Simulation summary

At the GGA-PBEsol level, a neutral rhodium-site vacancy in tetragonal Al2Rh4FeMn [P4/mmm, No. 123] (supercell of 32 atoms) shows a DOS within ~0.4 eV of EF of 0.460 states/eV per atom, a spin polarization near the Fermi level of 23.84 %, a total magnetization of the cell of 33.03 μB and a maximum spin magnetic moment on a single atom of 3.609 μB.

According to TM, tetragonal PtIrScMg [P4mm, No. 99] has a DOS within ~0.4 eV of EF of 0.258 states/eV per atom.

According to r²SCAN, a substitutional titanium impurity at the aluminum site in cubic Al12Mo [Im-3, No. 204] (4.17% Ti substitution) has a cell parameter a of 7.544 Å, a mean dopant–neighbour distance over the 11 closest atoms of 2.813 Å and a lattice volume change on a per-atom basis of 0.331 %.

At the rVV10 level, monoclinic SnSTe [P21/m, No. 11] shows a DOS within ~0.4 eV of EF of 0.323 states/eV per atom.

According to GGA-PBEsol, TaVPt6 [Pmm2] has a DOS within ~0.4 eV of EF of 0.721 states/eV per atom and an energy relative to the composition-weighted average of VPt3 and TaPt3 in their Pmmn forms of 4.905 meV atom⁻¹.

According to vdW-DF3-opt1, a neutral ruthenium-site vacancy in tetragonal Ru2LaSiAs [I4mm, No. 107] (supercell of 25 atoms) has a DOS within ~0.4 eV of EF of 0.508 states/eV per atom.

At the r²SCAN level, a substitutional tin impurity at the copper site in infinite-layer CuCaO2 (8.33% Sn substitution) shows a DOS within ~0.4 eV of EF of 0.141 states/eV per atom.

According to HSE, monoclinic Hf2BiNaO6 [C2/m, No. 12] has a calculated largest energy gap near the Fermi level of 4.333 eV and a calculated HOMO-LUMO gap of 4.333 eV.

At the MACE-MPA-0 (machine-learned potential) level, a monoclinic lithium metaplumbate(010) slab [C2/c, No. 15] (13.9-Å-thick slab) shows a surface formation energy of 1.4 J/m².

According to HSE, the (10-10) surface of Na3Ba3As2Bi [P-62m] (14.2 Å film) has an average nearest-neighbor distance ⟨dNN⟩ of 3.130 Å, a separation of the film's two opposite outermost atomic planes of 13.23 Å and a shortest interatomic distance of 2.924 Å.

At the GGA-PBEsol level, a substitutional nickel impurity at the copper site in orthorhombic Al4CuRh3 [Pmmm, No. 47] (1 of 4 replaced) shows a DOS within ~0.4 eV of EF of 0.384 states/eV per atom.

At the r²SCAN level, a neutral In vacancy in Y3Cu2In3 [P31m] (24-atom cell) shows an average outward breathing displacement of the defect's nearest neighbours of -0.037 Å and a displacement d_max of the most displaced host atom of 0.266 Å.